First-principles data

r²SCAN ΔSCF run on MgO (Fm-3m), F on O's site next to F on O's site, charge 0, atom: O with 6 Mg at 2.04 to 2.17 Å, 3.4 Å from the defect (remark: such values missed their lab check) finished: O 1s core-electron binding energy shift (ΔCEBE) relative to the pristine lattice = -0.63 eV, initial-state contribution to the O 1s core-level shift relative to the perfect crystal = -0.23 eV, final-state relaxation contribution to the O 1s BE shift from the perfect-lattice value = -0.40 eV
PBEsol on rescaled r²SCAN geometries run on Mo3Si (Pm-3n), N_i, energetically preferred site, N with 1 Si and 2 Mo neighbors, referenced to N2 gas (remark: not checked against measurements) finished: energy of solution ΔE_sol (ZPE not included) = 2.14 eV, ΔE_sol (with r2SCAN ZPE correction) = 2.18 eV
DD-RSH-CAM run on MgSe8Zn7 (F-43m), C_Zn, ordered alloy, 24g Wyckoff site, 4-fold Se coordination, average bond length 2.46 Å finished: zero-phonon line energy E_ZPL for capture of a hole by the defect with charge 0 = 1.88 eV, Franck–Condon shift for hole capture at charge 0 = 0.76 eV, mean energy of the phonons coupled to hole capture by a centre of charge 0 = 22 meV, lower bound on the electron–phonon coupling strength (Huang–Rhys S) for hole capture at defect charge 0 = 35.0, classical nonradiative hole-trapping barrier (defect charge 0 before capture) = 0.42 eV, emission peak energy for radiative hole capture in charge state 0 = 1.12 eV
DFT (r2SCAN) run on oxygen-vacancy–nitrogen complex near the interface of an amorphous ZrO2 film on amorphous Al2O3, 0.1 angstroms inside the Al2O3 (amorphous) from interface 1 (remark: one site in one model; a metastable level in HSE06; the glass itself may hold the carrier; a nearby site is lower; a lower state of another sort isn't counted; includes a wider rearrangement of the stack; an unsure charge correction; the same calculation in HSE06 missed its lab check) finished: (+4/+3) charge transition level above the a-ZrO2 VBM = 0.28 eV
LAK on r²SCAN geometries run on amorphous Ga-Zn oxide (Ga:Zn = 1:2), O atom (bonded to 2 Ga and 2 Zn at 1.86 to 2.17 Å), defect-free, quenched sample 3 (remark: such values missed their lab check; a learned potential made the glass) finished: nuclear quadrupole coupling constant C_Q of ¹⁷O = -2.85 MHz
r²SCAN on r²SCAN+rVV10 geometries run on bare β-Ga2O3(010), Cl atom (in Cl4Si2; bonded to Si; one of 4 alike) of reacted Si2Cl6 (split into Cl4Si2 (on O) and 2 × Cl (on Ga)), coverage 0.73 per nm² (remark: the surface is metastable, as it has a lower form; other products may be lower) finished: ground-state partial charge on Cl from Bader analysis = -0.74 e, atoms-in-molecules (AIM) charge on Cl with the core vacancy present and its charge counted = 0.03 e, adsorbate Bader electron gain in the core-hole state (overstates charge transfer) = 0.19, initial-state Cl 2p3/2 CLS range over like atoms (max − min) = 0.65 eV
rev-vdW-DF2 run on β-phase Si3N4 (0001) surface with areal densities of 6.0 NH2/nm² and 6.0 NH/nm², band of the Si-N stretch of NH2 bonded to Hf and Si (4 modes per cell) at the reacting site before the step N-HfCl(NH2)2* + NH3 → N-Hf(NH2)3* + HCl (earlier: HfCl4 binds at N-H and loses Cl as HCl, then NH3 replaces the grafted group's Cl with NH2, releasing HCl (twice)), in-plane cell area of 1.5 nm² (remark: not checked against measurements; less sure, as it couples to atoms that were held) finished: I_IR per cell (E ⊥ surface) = 21 km/mol
LAK on r²SCAN geometries run on amorphous GaZnO_x (Ga/Zn = 1/1), O atom (bonded to 1 Ga and 2 Zn; 3.71 Å from the defect) at interstitial H (charge -1; as H on metal; nearest metals Zn at 1.7 Å, Zn at 1.7 Å, Zn at 3.2 Å, Ga at 3.3 Å and Ga at 3.3 Å) (remark: such values missed their lab check; a learned potential made the glass; usually not the lowest form at this charge) finished: nuclear quadrupole coupling constant C_Q of ¹⁷O = 5.32 MHz